DFT results

B2 EuCd by r²SCAN => G 21.2 GPa, Young's modulus E 53 GPa
V₂CrSi₃B₃ [Cmcm, no. 63] by PBE => volume 9.9 A^3/atom